Calculated properties

Crystal; Space group; Case; Method; Remark; Result
InP (indium(III) phosphide); -; Au_In defect, charge +1, spin 3/2, about Td symmetry, nucleus: Au with 4 P at 2.45 to 2.46 Å, part of the defect and with the most spin; DFT-HSE06; "transition-metal guests' couplings missed their lab check; the ground state is unsure; the orbital term is left out, and may be large"; "isotropic HFCC of gold-197 -62.8 MHz; b(¹⁹⁷Au) (A∥ = A_iso + 2b) 0.00 MHz"
near-interface Ge vacancy in SiO₂/Ge(001); -; 0.8 Å into the Ge from interface 1, at a site bonded to 2 Ge + 2 O; DFT-HSE06; "one site in one model; one charge is only metastable; includes a wider rearrangement of the stack; not converged with the cell's size; this method missed its lab check"; "defect level for the vertical transition from charge +1 to 0, measured from the germanium valence band edge 0.01 eV; ionic relaxation energy in charge state 0 after a vertical transition from charge state +1 0.29 eV; 1D configuration coordinate offset ΔQ, charge states +1/0 3.9 amu^½ Å"
hexagonal boron nitride; -; C_B-C_N associate, at the measured lattice, charge -1, spin 1/2, about C2v symmetry, nucleus: B with 3 N at 1.42 to 1.45 Å, 4.35 Å from the atom with the most spin, mean of 2 alike; DFT-HSE06; -; "¹¹B quadrupolar coupling constant CQ 3.61 MHz; electric field gradient asymmetry parameter 0.13; net unpaired spin inside the atomic Voronoi polyhedron 0.018 electrons; p-projected spin magnetization within the atom's PAW sphere 0.010 electrons"
amorphous oxide with a metal composition of In:Ga:Zn = 4:2:3; -; "O atom (of a hydroxyl; neighbours Zn at 2.10 Å (which has 4 O), In at 2.16 Å (6 O), In at 2.25 Å (6 O); H at 0.989 Å; 0.99 Å from the defect) at interstitial H (charge +1; as a hydroxyl; nearest metals Zn at 2.4 Å, Zn at 2.5 Å, Ga at 2.6 Å, In at 2.7 Å and In at 2.8 Å)"; r2SCAN with half a core hole; "such values missed their lab check; a learned potential made the glass"; "O K-edge XAS onset shift vs. the same atom in the defect-free structure 1.71 eV; E_centroid(with defect) − E_centroid(without defect) for the same atom's O K-edge absorption 1.57 eV"
m-zirconium oxide; -; Os_Zr defect, charge -3, spin 1/2, about C1 symmetry, nucleus: Os with 4 O at 1.97 to 2.09 Å and 1 Zr at 2.64 Å, part of the defect and with the most spin; PBEsol on HSE06 geometries; "transition-metal guests' couplings missed their lab check; this charge is never the stable one; the orbital term is left out, and may be large; the isotropic part lacks core polarization"; axial part b of the ¹⁸⁹Os hyperfine interaction (A∥ = a_iso + 2b) -77.4 MHz
Zr(NEtMe)4 adsorbed on bare Pd(111); -; molecularly adsorbed at 0.61 per nm²; rev-vdW-DF2; -; shortest Zr(adsorbate)-Pd(surface) bond length 2.80 Å
non-crystalline Ga-Zn oxide of metal composition Ga:Zn = 1:1; -; "O atom (bonded to 2 Ga and 1 Zn; 3.56 Å from the defect) at an O vacancy (charge +2; the missing O was bonded to 4 Zn; nearest metals Zn at 2.3 Å, Zn at 2.5 Å, Zn at 2.7 Å, Zn at 2.7 Å and Ga at 3.3 Å)"; DFT-r2SCAN; "not checked against measurements; a learned potential made the glass; without the cell's charged background, about 0.2 eV higher per unit of positive charge; with the core hole its sign may differ"; "O 1s binding energy shift in the initial-state approximation, relative to the O mean in the pristine film 0.48 eV; initial-state ΔBE(O 1s) vs. the same atom without the defect -0.03 eV"
bare amorphous InGaZnO4; -; one impact of a neutral 5 eV Cl atom, incident along the normal, aimed at a point 0.1 Å from the highest In atom, on a line that passes 1.69 Å from O at the top and 0.10 Å from In 1.2 Å below the top, slab at 0 K; r2SCAN molecular dynamics; "one trajectory, not a mean; a learned potential made the glass"; "Cl projectile depth at deepest penetration (from the topmost host atom, positive downward) -0.65 Å; projectile–In distance of closest approach 1.88 Å; projectile–O distance of closest approach 2.03 Å; maximum E_recoil over all O atoms of the slab 1.08 eV; maximum E_recoil over all In atoms of the slab 2.08 eV; maximum E_recoil over all Ga atoms of the slab 0.48 eV"
wurtzite ZnO; P63mc; N on O's site next to interstitial Li, charge 0, Cs symmetry; DFT-r2SCAN; -; "mean N–Zn distance (defect N to 4 Zn neighbours) 1.944 Å; mean Li–O distance (defect Li to 2 O neighbours) 1.910 Å; total spin moment m_spin 0 Bohr magnetons"
α-aluminium oxide; R-3c, No. 167; Ce_Al defect, charge state +1; PBEsol (partly with r2SCAN force constants) + T-matrix; "not checked against measurements; the defect's scattering is probably a little low; a charged defect's resonance can depend on the cell's size"; minimum resonant phonon-scattering frequency, sharp or broad, from the phase shifts δ(ω) 2.8 THz
isolated Ga atom on substrate-free 1H-WSe₂ single layer with two side-by-side through-thickness Se divacancies; -; -; RPBE on r2SCAN+rVV10 geometries; the same calculation in r2SCAN+rVV10 missed its lab check; "E_ads at the most favorable site, referenced to the isolated atom, positive for binding 1.46 eV; ETS (through-sheet penetration, free atom = 0) -0.54 eV; ΔE at the most stable site, relative to an adatom on the defect-free sheet -0.99 eV; transition-state energy for passing through the sheet, relative to an adatom on the pristine sheet -0.07 eV"
AlN (aluminium nitride); -; Ti_Al-Zr_Al associate, charge +1, spin 1/2, about Cs symmetry, nucleus: Al with 4 N at 1.86 to 1.90 Å, 3.23 Å from the atom with the most spin, mean of 2 alike; r2SCAN on HSE06 geometries; the isotropic part lacks core polarization; "²⁷Al Fermi contact coupling A_iso 6.35 MHz; b(²⁷Al) = (A∥ − A_iso)/2 0.87 MHz"
single Zr atom adsorbed at the B step edge (triangular microfacet) of Rh(111); -; -; transition-state theory on RPBE with PBEsol's prefactor; the same calculation in r2SCAN+rVV10 missed its lab check on barriers; "hopping rate per path along the step edge, at its foot, at 25 °C 2.6e+07 s⁻¹; hopping rate per path along the step edge, at its foot, at 100 °C 2.3e+08 s⁻¹; hopping rate per path along the step edge, at its foot, at 250 °C 2.9e+09 s⁻¹; hopping rate per path along the step edge, at its foot, at 400 °C 1.1e+10 s⁻¹"
6-atom zinc cluster on oxygen-covered Ru(0001) (1/4 monolayer, hcp hollows, 2×2); -; most stable flat-lying geometry; r2SCAN+rVV10; the slab's magnetism may be an artefact; "r_min(Zn-Zn) within the cluster 2.53 Å; shortest interatomic distance to Ru in the surface 2.50 Å; Bader charge transfer from the cluster to the support (positive when the cluster loses electrons) 1.41 e; Hirshfeld-partitioned net spin moment on the supported cluster 0.0 Bohr magnetons; adhesion energy from a single-point free-cluster reference at the supported geometry (positive if bound) 9.55 eV"
amorphous oxide with a metal composition of In:Ga:Zn = 5:1:6; -; O atom (bonded to 3 In and 1 Zn at 2.11 to 2.19 Å), quenched structure 5, no defects; DFT-r2SCAN; "such values missed their lab check; a learned potential made the glass; the sign means little, as η is near 1"; "C_Q(¹⁷O) 2.18 MHz; quadrupolar asymmetry parameter ηQ 0.98"
GaN (gallium(III) nitride); -; Ca_Ga-F_N associate, charge 0, spin 1/2, about C1 symmetry, nucleus: Ga with 3 N at 1.96 Å, with the most spin; PBEsol on HSE06 geometries; "this charge is never the stable one; the isotropic part lacks core polarization"; "isotropic hyperfine parameter a(⁶⁹Ga) 1835 MHz; ⁶⁹Ga anisotropic hyperfine parameter b (A∥ = a + 2b) 83.9 MHz"